DFT results

Crystal & Space group & Case & Functional & Remark & Result \\
\hline
SrBa₃Cs₄As₂Sb₂ & Fmm2 & - & PET-OMAD-S+D3(BJ) (machine-learned potential) & - & mean atomic volume 43 Å3/atom \\
EuLaPo₂ & P4/mmm & +0.75% shear, axes [001] and [100] & PBEsol & - & lowest q = 0 optical phonon frequency ν_opt (minus sign if imaginary) 37.19 cm^-1 \\
BSi₂P & I4̄2d & - & revM11 & - & calculated minimum direct band gap 5.004 eV \\
CdLiRbS₂ & I4̄m2 & - & r2SCAN & - & calculated E_gap 2.5 eV \\
Li2GeSe3 & Imm2 & - & SevenNet-0 (machine-learned potential) & - & formation energy -0.8 eV atom⁻¹ \\
Ag2Rh3Zn & P4/mmm & on the lattice of Ag2Cu3Zn & v2-sregTM & - & electronic density of states near the Fermi level (within about 0.2 eV) 1.238 states/eV per atom; DOS spin polarization near E_F -23.30 %; maximum site-projected spin moment 0.627 Bohr magnetons \\
Au₂RaI₆ & I4/mmm & - & SCAN+rVV10 & - & formation energy -0.9 eV atom⁻¹ \\
Zn₃HgSeTe₃ & R3m & - & Stillinger-Weber (force field) & - & elastic constant C44 20.50 GPa; Hill-averaged Poisson ratio 0.335; longitudinal sound speed in the polycrystalline material 3.574 km/s; polycrystalline transverse sound velocity 1.782 km/s; Debye temperature derived from elastic moduli 195.9 K \\
V₄TaHf & F4̄3m & - & r2SCAN+D3(BJ)-ATM & - & electronic density of states near the Fermi level (within about 0.2 eV) 1.896 states/eV per atom \\
CdMgCs₂As₂ & P4̄m2 & - & PBEsol+D3(BJ) & - & calculated minimum direct band gap 0.807 eV \\
CdLiKO₂ & P3m1 & - & PBEsol & - & elastic constant C13 44.61 GPa; elastic constant C33 119.1 GPa; elastic constant C44 35.29 GPa; Hill-averaged Poisson ratio 0.280; longitudinal sound speed in the polycrystalline material 4.942 km/s; polycrystalline transverse sound velocity 2.730 km/s \\
Cs2ScLuS4 & P-3m1 & - & r2SCAN & without LO-TO splitting & ω_max(Γ) 338 cm^-1 \\
B2 RuAl & Pm-3m & - & rev-vdW-DF2 & - & electronic density of states near the Fermi level (within about 0.2 eV) 0.800 states/eV per atom; mean carrier speed at the Fermi energy 5.540 10⁵ m/s; Drude ħω_p (rms average over x, y and z) 7.781 eV; orientationally averaged ρλ figure of merit 5.595 10⁻¹⁶ Ω m² \\
Ti₃Se₂S₄ & C2/m & - & MACE-MPA-0 (machine-learned potential) & doubtful: it includes the strain energy of another functional's geometry & formation energy -1.2 eV atom⁻¹ \\
Rh₃IrCr₄ & I4/mmm & - & PET-OMat-S (machine-learned potential) & - & bulk modulus K 169 GPa \\
SnGe₂SiO₈ & P2/m & - & vdW-DF3-opt2 & - & mean atomic volume 10 Å3/atom \\
ZrSiC₂ & P3m1 & at p = 7.5 GPa & revTPSS & - & mean atomic volume 13 Å3/atom \\
Ti3WC4 & R-3m & - & r2SCAN & - & mean atomic volume 10 Å3/atom \\
LuYAt₆ & Amm2 & - & r2SCAN+D3(BJ) & - & calculated E_gap 2.0 eV \\
ReVS₃Te & P3m1 & - & HSE06+D3(BJ) & doubtful: a missing or small moment may come from starting with too little spin, or none; without LO-TO splitting & ω_max(Γ) 468 cm^-1 \\
Rb2SnH6 & Fm-3m & on the lattice of K2SnH6 & HSE06 & - & calculated E_gap 2.4 eV \\
Na3MnH6 & R-3 & -1.2% biaxial strain in the (11-20) plane & PBEsol & - & magnetization M 0.2 μB/atom \\
Mn₂ZrAs₂ & I4/mmm & - & HSE06 & - & magnetization M 1.5 μB/atom \\
AgPd₅ & P4/mmm & - & optPBE-vdW & - & calculated E_gap 0.0 eV \\